Calculated properties

crystal	symmetry	case	functional	remark	result	experimental value
C49 hafnium digermanide	-	under uniaxial strain of +2% in the [001] direction	r²SCAN+SOC	-	calculated VBM–CBM gap 0.00 eV	unstrained HfGe2 (Cmcm): band gap 0 eV (a metal, no gap)
Nb₄GeSiN₂	P6̄m2, no. 187	-	HSE06	-	density of electronic states g(E) within roughly 0.2 eV on either side of the Fermi level 0.393 states/eV per atom	-
CdIn₂SiO₆	R3, no. 146	biaxial ε∥ = +1.5%, (0001) plane	PBEsol	without LO-TO splitting	ω_max(Γ) 660 cm^-1	-
ordered Si₀.₅Sn₀.₅	I2₁2₁2₁, no. 24	-	HSE03	-	calculated VBM–CBM gap 0.61 eV	-
NaBaAgPbSe₄	I4̄, no. 82	-	HSE06	-	calculated VBM–CBM gap 1.15 eV	-
yttrium indium oxide	Pnma, no. 62	-	r²SCAN+D3(BJ)-ATM	-	enthalpy of formation -2.87 eV per atom	-
InBN2	P-4m2	-0.75% biaxial strain in the (110) plane	PET-MAD-S 1.6 (machine-learned potential)	-	average volume per atom 9.9 Å3/atom	-
ScPdCoGa	F-43m	-	HSE06	not the ground state	stiffness matrix element C44 73.78 GPa; highest spin moment of any atom 1.765 Bohr magnetons; Voigt-Reuss-Hill Poisson ratio ν_VRH 0.295; polycrystalline longitudinal sound velocity 5.079 km/s; speed of sound (shear waves, polycrystal) 2.737 km/s; Debye temperature derived from elastic moduli 366.7 K	-